First-principles data

| formula | symmetry | method | result |
|---|---|---|---|
| RbTaAs2O8 | C2/m, no. 12 | r2SCAN meta-GGA | calculated lowest direct bandgap including spin-orbit interaction 3.61 eV |
| Ru4FeHf5 | P4/mmm, no. 123 | r2SCAN meta-GGA | density of states at the Fermi level with spin-orbit coupling 0.23 per eV per atom; SOC-corrected cohesive energy 6.64 eV/atom |
| La5Ge3S | P63/mcm, no. 193 | r2SCAN meta-GGA | electric field gradient Vzz at Ge 7.11 ×10²¹ V/m²; EFG asymmetry (Ge) 0.06; size of the Ge NMR quadrupolar coupling CQ 33.7 MHz; highest Ge NQR frequency 5.62 MHz; electric field gradient Vzz at S -0.45 ×10²¹ V/m²; EFG asymmetry (S) 0.00 |
| Ag2SrSiTe4 | I222, no. 23 | r²SCAN+rVV10 | density of states at the Fermi level with spin-orbit coupling 0.02 per eV per atom |